DFT results

At the r²SCAN level, V2CdMgO7 (C2) shows an average volume per atom of 13.0 Å³ per atom.

According to GGA-PBEsol, InAl3PAsSb2 (Cm) has an average volume per atom of 26.4 Å³ per atom.